First-principles data

Calculations on CrB in contact with CdTe(110) with r2SCAN with HSE06 band edges (remark: this method failed its lab check) yield a Schottky barrier to the conduction band of -0.11 eV and a Schottky barrier to the valence band of 1.36 eV.
Calculations on Tl(0001) deposited on Pb-ended PbTiO<sub>3</sub>(100) with r2SCAN+rVV10 with HSE06 band edges yield a Schottky barrier to the conduction band of 1.01 eV.
Calculations on the Tc(0001) (P6<sub>3</sub>/mmc)/GeTe(11-20) (R3m) interface with r2SCAN+rVV10 with HSE06 band edges (remark: this method failed a lab check: a barrier's change between two metals on one substrate) yield a Schottky barrier to the conduction band of 0.35 eV.
Calculations on Be in contact with SiGe(110) with r2SCAN with HSE06 band edges yield a Schottky barrier to the conduction band of 0.53 eV and a Schottky barrier to the valence band of 0.51 eV.
With r2SCAN with HSE06 band edges, we obtain for GdSi in contact with Si(100), with Ge segregation (remark: this method failed its lab check; 4f levels left out) a Schottky barrier to the conduction band of 0.32 eV and a Schottky barrier to the valence band of 0.79 eV.
With r2SCAN+rVV10 with HSE06 band edges, we obtain for Fm-3m PaN(110) on Pnma LaLuO3(001) (remark: this method failed a lab check: a barrier's change between two metals on one substrate) a Schottky barrier to the conduction band of 2.25 eV and a Schottky barrier to the valence band of 4.31 eV.
With r2SCAN+rVV10 with HSE06 band edges, we obtain for the Ti<sub>5</sub>Si<sub>4</sub>(101) (P4<sub>1</sub>2<sub>1</sub>2)/Ca<sub>3</sub>PN(110) (Pm-3m) interface (remark: this method failed a lab check: a barrier's change between two metals on one substrate) a Schottky barrier to the conduction band of 1.24 eV and a Schottky barrier to the valence band of 0.38 eV.
Calculations on Hf on AlN(10-10) with r2SCAN with HSE06 band edges (remark: this method failed its lab check) yield a Schottky barrier to the conduction band of 2.56 eV and a Schottky barrier to the valence band of 3.05 eV.
With r2SCAN with HSE06 band edges, we obtain for HfH<sub>2</sub> in contact with 3C-SiC(100) (remark: this method failed its lab check) a Schottky barrier to the conduction band of 0.40 eV and a Schottky barrier to the valence band of 1.83 eV.
Calculations on ML MoSi<sub>2</sub>N<sub>4</sub> on an Ir(100) electrode with r2SCAN+rVV10 with HSE06 band edges (remark: this method failed a lab check: a barrier's change between two contacts, against spectra) yield a Schottky barrier to the conduction band of 1.265 eV and a Schottky barrier to the valence band of 1.112 eV.
Calculations on the V<sub>3</sub>B<sub>2</sub>(201) (P4/mbm)/InGaP<sub>2</sub>(112) (P-4m2) [zincblende (110)] interface with r2SCAN+rVV10 with HSE06 band edges (remark: this method failed a lab check: a barrier's change between two metals on one substrate) yield a Schottky barrier to the conduction band of 0.58 eV and a Schottky barrier to the valence band of 1.20 eV.
With r2SCAN+rVV10 with HSE06 band edges, we obtain for the Mo<sub>2</sub>N(101) (I4<sub>1</sub>/amd)/VS<sub>4</sub>(11-1) (C2/c) interface (remark: this method failed a lab check: a barrier's change between two metals on one substrate) a Schottky barrier to the conduction band of 1.05 eV and a Schottky barrier to the valence band of 0.51 eV.
With r2SCAN+rVV10 with HSE06 band edges, we obtain for the NbN(10-10) (P-6m2)/IrF<sub>3</sub>(11-20) (R-3c) interface (remark: this method failed a lab check: a barrier's change between two metals on one substrate) a Schottky barrier to the conduction band of 2.31 eV and a Schottky barrier to the valence band of 0.92 eV.
Calculations on the PrMg(110) (Pm-3m)/CrN(100) (Fm-3m) interface with r2SCAN+rVV10 with HSE06 band edges (remark: this method failed a lab check: a barrier's change between two metals on one substrate; 4f levels left out) yield a Schottky barrier to the conduction band of 0.62 eV and a Schottky barrier to the valence band of 1.00 eV.
Calculations on Al in contact with InAs(110) with r2SCAN with HSE06 band edges (remark: this method failed a lab check: a barrier's change between two contacts on one III–V crystal; this method failed a lab check: a barrier's change between two nitrides or other such compounds on Si or Ge) yield a Schottky barrier to the conduction band of -0.49 eV and a Schottky barrier to the valence band of 0.74 eV. Experiment gives Al on InAs a Schottky barrier for holes of 0.38 eV ((110) face, 80 K, p-type, atomically clean or etched surface).
With r2SCAN with HSE06 band edges, we obtain for IrGa in contact with CdZnTe<sub>2</sub>(001) (remark: this method failed its lab check) a Schottky barrier to the conduction band of 0.51 eV and a Schottky barrier to the valence band of 0.97 eV.
With hybrid DFT (HSE06), we obtain for P-doped HfSi<sub>2</sub>(010)/Si(001) interface (P on Si site) (at a coverage of 1.69 × 10¹⁴ atoms cm⁻²) (remark: an idealized interface; the same calculation in r2SCAN failed its lab check) an electron Schottky barrier height of 0.21 eV and a barrier height for hole injection from the contact of 0.95 eV.
Calculations on C2/m Ni3Sn4(100) on I-42m Cu2ZnGeS4(001) with r2SCAN+rVV10 with HSE06 band edges (remark: this method failed a lab check: a barrier's change between two metals on one substrate) yield a Schottky barrier to the conduction band of 0.60 eV and a Schottky barrier to the valence band of 1.06 eV.
With r2SCAN with HSE06 band edges, we obtain for Y<sub>5</sub>Si<sub>3</sub> in contact with Si(111), with Te segregation (remark: this method failed its lab check) a Schottky barrier to the conduction band of 0.26 eV and a Schottky barrier to the valence band of 0.86 eV.
Calculations on Rh(001) on Zr-ended SrZrO3(101) (orthorhombic perovskite structure) with r2SCAN+rVV10 with HSE06 band edges yield a Schottky barrier to the conduction band of 2.46 eV.
Calculations on Y in contact with AlGaSb<sub>2</sub>(110) with r2SCAN with HSE06 band edges (remark: this method failed a lab check: a barrier's change between two contacts on one III–V crystal; this method failed a lab check: a barrier's change between two nitrides or other such compounds on Si or Ge) yield a Schottky barrier to the conduction band of 0.33 eV and a Schottky barrier to the valence band of 0.52 eV.
Calculations on Zr<sub>2</sub>Cu in contact with diamond(111) with r2SCAN with HSE06 band edges (remark: this method failed its lab check) yield a Schottky barrier to the conduction band of 3.90 eV and a Schottky barrier to the valence band of 1.40 eV.
Calculations on ScAs on SiGe(001) with r2SCAN with HSE06 band edges (remark: this method failed its lab check) yield a Schottky barrier to the conduction band of 0.66 eV and a Schottky barrier to the valence band of 0.37 eV.
Calculations on NiB in contact with diamond(110) with r2SCAN with HSE06 band edges (remark: this method failed its lab check) yield a Schottky barrier to the conduction band of 4.44 eV and a Schottky barrier to the valence band of 0.85 eV.